Computed values

When ordered Cu<sub>2</sub>As<sub>0.5</sub>P<sub>0.5</sub> (P4/mmm) is calculated with a learned potential, quasi-harmonic to first order, on a structure that the potential relaxed and DFT didn't, the α<sub>c</sub> (300 K, MLIP) is 8.8 ppm/K.

We ran PET-OMAD, quasi-harmonic to first order, on a structure that the potential relaxed and DFT didn't on rock-salt NbC and found that its α<sub>c</sub> (300 K, MLIP) is 8.7 ppm/K. Experiment gives it a linear thermal expansion coefficient of 6.7 10⁻⁶/K (fcc).

When Hf<sub>6</sub>IrAl<sub>2</sub> (P-62m) is calculated with PET-MAD, quasi-harmonic to first order, on a structure that the potential relaxed and DFT didn't, the α<sub>c</sub> (300 K, MLIP) is 5.9 ppm/K.

When Zr<sub>3</sub>Mo<sub>2</sub>Ge<sub>3</sub>B (P6<sub>3</sub>/mcm) is calculated with a learned potential, quasi-harmonic to first order, on a structure that the potential relaxed and DFT didn't, the α<sub>c</sub> (300 K, MLIP) is 7.8 ppm/K.

When Ca<sub>2</sub>MgNi<sub>3</sub>N<sub>3</sub> (Amm2) is calculated with a learned potential, quasi-harmonic to first order, on a structure that the potential relaxed and DFT didn't, the α<sub>c</sub> (300 K, MLIP) is 12.8 ppm/K.

We ran a learned potential, quasi-harmonic to first order, on a structure that the potential relaxed and DFT didn't on Zr<sub>3</sub>V<sub>2</sub>Sn<sub>3</sub>B (P6<sub>3</sub>/mcm) and found that its α<sub>c</sub> (300 K, MLIP) is 8.9 ppm/K.

When TbPd2SiP (I4mm) is calculated with a learned potential, quasi-harmonic to first order, on a structure that the potential relaxed and DFT didn't, the α<sub>c</sub> (300 K, MLIP) is 9.0 ppm/K.

When Zr<sub>3</sub>IrTe<sub>3</sub> (P6<sub>3</sub>/m) is calculated with a learned potential, quasi-harmonic to first order, on a structure that the potential relaxed and DFT didn't, the α<sub>c</sub> (300 K, MLIP) is 15.0 ppm/K.

When Mg<sub>2</sub>Ir<sub>4</sub>CuSiB<sub>2</sub> (P4/mbm) is calculated with a learned potential, quasi-harmonic to first order, on a structure that the potential relaxed and DFT didn't, the α<sub>c</sub> (300 K, MLIP) is 8.7 ppm/K.

We ran a learned potential, quasi-harmonic to first order, on a structure that the potential relaxed and DFT didn't on MgMnB4 (Pbam) and found that its α<sub>c</sub> (300 K, MLIP) is 10.6 ppm/K.

When Na<sub>4</sub>MoRh<sub>6</sub>Sb<sub>6</sub> (Im-3m) is calculated with a learned potential, quasi-harmonic to first order, on a structure that the potential relaxed and DFT didn't, the α<sub>c</sub> (300 K, MLIP) is 9.9 ppm/K.

When LuYSnC (P63mc) is calculated with a learned potential, quasi-harmonic to first order, on a structure that the potential relaxed and DFT didn't, the α<sub>c</sub> (300 K, MLIP) is 5.9 ppm/K.

When Tm<sub>4</sub>IrHg<sub>3</sub> (Im-3m) is calculated with a learned potential, quasi-harmonic to first order, on a structure that the potential relaxed and DFT didn't, the α<sub>c</sub> (300 K, MLIP) is 14.8 ppm/K.

We ran a learned potential, quasi-harmonic to first order, on a structure that the potential relaxed and DFT didn't on MgRhSn (F-43m) and found that its α<sub>c</sub> (300 K, MLIP) is 10.3 ppm/K.

We ran a learned potential, quasi-harmonic to first order, on a structure that the potential relaxed and DFT didn't on ordered Zr<sub>0.5</sub>Ti<sub>0.5</sub>Ge (Cmcm) and found that its α<sub>c</sub> (300 K, MLIP) is 12.1 ppm/K.

When LaTe (Fm-3m) is calculated with PET-OMat, quasi-harmonic to first order, on a structure that the potential relaxed and DFT didn't, the α<sub>c</sub> (300 K, MLIP) is 12.6 ppm/K. In the lab, it shows a linear thermal expansion coefficient of 18 10⁻⁶/K (293 to 573 K, X-ray).